Ge dangling bond (backed by two Si and one Ge) with added NH2 near the interface of SiO2 on relaxed Si0.25Ge0.75(001), at a depth of 1.4 Å in the Si0.25Ge0.75 from interface 1 by HSE06 (remark: one site in one model; the site was built around H, so may be tight; a lower structure may be missing; the passivant also bonds to other atoms; its depth differs with its charge; not checked against measurements) => free-radical NH2 binding energy (positive for binding), total charge 0 unchanged 2.70 eV, binding energy (bound if positive) w.r.t. the free NH2 radical, p-type limit with EF at the VBM of Si0.25Ge0.75 2.70 eV, binding energy of NH2 relative to the free radical (positive = bound), Fermi energy at the Si0.25Ge0.75 gap centre 2.70 eV, E_bind (> 0 for bound) with respect to free NH2•, EF at CBM(Si0.25Ge0.75) 2.38 eV